Computed values

With DFT (r2SCAN), we obtain for Sr3Ni4In4 (I-43m, No. 217) a modulus of rigidity of 29.7 GPa, a Young's modulus of 77.3 GPa, a Poisson's ratio of 0.30, a crystallographic density D_x of 6.41 g/cm3, a bulk modulus of 65.5 GPa and a universal anisotropy of 0.18.

Calculations on SrIrPdGe2 (P4/nmm, No. 129) with DFT (r2SCAN) yield a modulus of rigidity of 28.3 GPa, a Young's modulus of 78.6 GPa, a Poisson's ratio of 0.39, a crystallographic density D_x of 9.13 g/cm3, a bulk modulus of 117 GPa and a universal anisotropy of 1.5.

Calculations on Sr2MnPt4Si3 (P-4m2, No. 115) with DFT (r2SCAN) yield a modulus of rigidity of 37.9 GPa, a Young's modulus of 103 GPa, a Poisson's ratio of 0.36, a crystallographic density D_x of 9.73 g/cm3, a bulk modulus of 122 GPa and a universal anisotropy of 1.1.

With DFT (r2SCAN), we obtain for ScRuRh2B (P4/mmm, No. 123) a modulus of rigidity of 125 GPa, a Young's modulus of 315 GPa, a Poisson's ratio of 0.26, a crystallographic density D_x of 8.80 g/cm3, a bulk modulus of 219 GPa and a universal anisotropy of 0.39.

With DFT (r2SCAN), we obtain for BaNi5InP2 (P4/mmm, No. 123) a modulus of rigidity of 26.4 GPa, a Young's modulus of 71.2 GPa, a Poisson's ratio of 0.35, a crystallographic density D_x of 7.08 g/cm3, a bulk modulus of 65.3 GPa and a universal anisotropy of 15.

With DFT (r2SCAN), we obtain for Ca2(O2)F2 (C2/m) a modulus of rigidity of 45.3 GPa, a Young's modulus of 117 GPa, a Poisson's ratio of 0.29, a crystallographic density D_x of 3.23 g/cm3, a bulk modulus of 90.5 GPa and a universal anisotropy of 0.21.

With DFT (r2SCAN), we obtain for FeAlGe (I4mm, No. 107) a modulus of rigidity of 84.2 GPa, a Young's modulus of 209 GPa, a Poisson's ratio of 0.24, a crystallographic density D_x of 6.57 g/cm3, a bulk modulus of 134 GPa and a universal anisotropy of 1.0.

Calculations on ZrNb2Al5 (I4/mmm, No. 139) with DFT (r2SCAN) yield a modulus of rigidity of 75.8 GPa, a Young's modulus of 190 GPa, a Poisson's ratio of 0.25, a crystallographic density D_x of 5.05 g/cm3, a bulk modulus of 129 GPa and a universal anisotropy of 1.4.

With DFT (r2SCAN), we obtain for CrFeB (Fmmm, No. 69) a modulus of rigidity of 162 GPa, a Young's modulus of 392 GPa, a Poisson's ratio of 0.21, a crystallographic density D_x of 7.10 g/cm3, a bulk modulus of 225 GPa and a universal anisotropy of 0.22.

Calculations on FeZr6Cl15 (Im-3m, No. 229) with r2SCAN+rVV10 yield a modulus of rigidity of 22.6 GPa, a Young's modulus of 56.5 GPa, a Poisson's ratio of 0.25, a crystallographic density D_x of 3.58 g/cm3, a bulk modulus of 37.9 GPa and a universal anisotropy of 0.56.

With r2SCAN+rVV10, we obtain for indium(III) chloride (C2/m, No. 12) a modulus of rigidity of 9.4 GPa, a Young's modulus of 24.0 GPa, a Poisson's ratio of 0.27, a crystallographic density D_x of 3.49 g/cm3, a bulk modulus of 15.7 GPa and a universal anisotropy of 1.3. As measured, it has a density of 3.46 g/cm³ (298 K).

With DFT (r2SCAN), we obtain for Mg5Rh4Pt (P4/mmm, No. 123) a modulus of rigidity of 65.4 GPa, a Young's modulus of 168 GPa, a Poisson's ratio of 0.28, a crystallographic density D_x of 8.14 g/cm3, a bulk modulus of 130 GPa and a universal anisotropy of 0.37.

With DFT (r2SCAN), we obtain for ZrCu5Al7 (Imm2, No. 44) a modulus of rigidity of 84.3 GPa, a Young's modulus of 208 GPa, a Poisson's ratio of 0.24, a crystallographic density D_x of 5.40 g/cm3, a bulk modulus of 131 GPa and a universal anisotropy of 0.06.

With r2SCAN+rVV10, we obtain for Ca6NiSb2 (P-62m, No. 189) a modulus of rigidity of 24.5 GPa, a Young's modulus of 60.7 GPa, a Poisson's ratio of 0.24, a crystallographic density D_x of 3.41 g/cm3, a bulk modulus of 38.7 GPa and a universal anisotropy of 0.10.

With DFT (r2SCAN), we obtain for YTiSb (P4/nmm, No. 129) a modulus of rigidity of 51.0 GPa, a Young's modulus of 128 GPa, a Poisson's ratio of 0.26, a crystallographic density D_x of 6.11 g/cm3, a bulk modulus of 88.0 GPa and a universal anisotropy of 0.93.

Calculations on Sc2Mn2Ga2C (C2/m, No. 12) with DFT (r2SCAN) yield a modulus of rigidity of 67.3 GPa, a Young's modulus of 162 GPa, a Poisson's ratio of 0.21, a crystallographic density D_x of 5.35 g/cm3, a bulk modulus of 91.6 GPa and a universal anisotropy of 0.42.

Calculations on Sc3FeRu4 (P4/mmm, No. 123) with DFT (r2SCAN) yield a modulus of rigidity of 70.9 GPa, a Young's modulus of 186 GPa, a Poisson's ratio of 0.31, a crystallographic density D_x of 7.98 g/cm3, a bulk modulus of 164 GPa and a universal anisotropy of 0.08.

Calculations on ScZnGaSi (Pmmm, No. 47) with DFT (r2SCAN) yield a modulus of rigidity of 46.5 GPa, a Young's modulus of 119 GPa, a Poisson's ratio of 0.28, a crystallographic density D_x of 5.40 g/cm3, a bulk modulus of 90.3 GPa and a universal anisotropy of 0.20.

With DFT (r2SCAN), we obtain for Co2Ni13 (P-1, No. 2) a modulus of rigidity of 108 GPa, a Young's modulus of 279 GPa, a Poisson's ratio of 0.29, a crystallographic density D_x of 9.26 g/cm3, a bulk modulus of 220 GPa and a universal anisotropy of 0.90.

Calculations on Ta2IrSe6 (C2/m, No. 12) with r2SCAN+rVV10 yield a modulus of rigidity of 22.7 GPa, a Young's modulus of 57.4 GPa, a Poisson's ratio of 0.27, a crystallographic density D_x of 8.49 g/cm3, a bulk modulus of 33.8 GPa and a universal anisotropy of 5.6.

With DFT (r2SCAN), we obtain for NiPd3Al4 (P4/mmm, No. 123) a modulus of rigidity of 63.3 GPa, a Young's modulus of 169 GPa, a Poisson's ratio of 0.34, a crystallographic density D_x of 7.42 g/cm3, a bulk modulus of 173 GPa and a universal anisotropy of 1.7.

With r2SCAN+rVV10, we obtain for Y6CS2 (C2/m) a modulus of rigidity of 30.0 GPa, a Young's modulus of 77.7 GPa, a Poisson's ratio of 0.29, a crystallographic density D_x of 4.51 g/cm3, a bulk modulus of 62.8 GPa and a universal anisotropy of 1.5.

With DFT (r2SCAN), we obtain for PdV3O9 (C2/c, No. 15) a modulus of rigidity of 21.3 GPa, a Young's modulus of 53.2 GPa, a Poisson's ratio of 0.25, a crystallographic density D_x of 3.35 g/cm3, a bulk modulus of 33.5 GPa and a universal anisotropy of 1.2.

With DFT (r2SCAN), we obtain for Ba2OF2 (Ibam, No. 72) a modulus of rigidity of 13.1 GPa, a Young's modulus of 35.2 GPa, a Poisson's ratio of 0.34, a crystallographic density D_x of 4.62 g/cm3, a bulk modulus of 29.8 GPa and a universal anisotropy of 2.5.